Computed values

In6N2P3Sb [Pm], Si substituting for P (site 2 of 3), 1 in 6 / DFT-HSE06 (remark: doubtful: it includes the strain energy of another functional's geometry) / substitution energy: 1.89 eV
In₂Ga₄As₃Sb₃ [P31m, #157], Sn at the As position (Sn_As), 1 of 9 replaced / DFT-PBEsol / substitution energy: 1.08 eV
Zr₂CoZn intermetallic [P4/mmm, #123], Ti at the Zr position (Ti_Zr), 1 of 16 replaced / DFT-r2SCAN / substitution energy: 0.19 eV
lanthanum aluminum germanide LaAlGe [P6₃/mmc, #194], Si at the Al position (Si_Al), 1 of 12 replaced / PET-OMat-S (machine-learned potential) / substitution energy: 0.21 eV
Ag₂Bi₂O₂SSe [P4mm, #99], Pb at the Bi position (Pb_Bi) (site 2 of 2), 1 of 8 replaced / r²SCAN+D3(BJ) / substitution energy: 0.30 eV
ordered WS₁.₅Te₀.₅ [P3m1, #156], As at the S position (As_S) (site 2 of 6), 1 of 18 replaced / r²SCAN+D3(BJ) / substitution energy: 1.79 eV
iron nickel selenide FeNiSe₄ [C2/m, #12], Co at the Ni position (Co_Ni), 1 of 6 replaced / BEEF-vdW (remark: doubtful: it includes the strain energy of another functional's geometry) / substitution energy: -0.08 eV
M-GdTaO₄, P at the O position (P_O) (3-fold site), 1 of 16 replaced / MACE-MPA-0 (machine-learned potential) / substitution energy: 7.01 eV